First-principles data

Crystal & Symmetry & Theory & Stiffness coefficient c11 [GPa] & Stiffness coefficient c12 [GPa] & Stiffness coefficient c13 [GPa] & Stiffness coefficient c33 [GPa] & Stiffness coefficient c44 [GPa] \\
\hline
LaPtZn & P-62m & DFT-r2SCAN & 116 & 66.7 & 79.4 & 140 & 37.3 \\